Calculated properties

* CrB-type SrSi: PBEsol maximum-to-minimum directional resistivity ratio 3.56, lowest principal resistivity ρ$_{min}$ at 300 K (phonon scattering only) 22.47 μΩ·cm, square-wire resistivity ρ (w = 8 nm, T = 300 K) 37.6 μΩ·cm, Drude relaxation time at 300 K 19.4 fs, PBEsol plasma energy 2.56 eV, resistivity due to phonon scattering at 77 K, calculated with Ziman's formula 5.11 μΩ·cm
* CaGaSiH (space group P3m1): r²SCAN magnetic moment 0.00 Bohr magnetons per atom
* SrSeO$_3$ (space group Pnma, orthorhombic): r²SCAN formation energy per atom -2.00 eV/atom; vs experiment: SrSeO3 (phase not stated): formation enthalpy = -250.4 kcal/mol (298 K)
* CsTaB$_6$O$_{12}$ (space group R$\bar{3}$, rhombohedral): r2SCAN+rVV10 formation energy per atom -2.70 eV/atom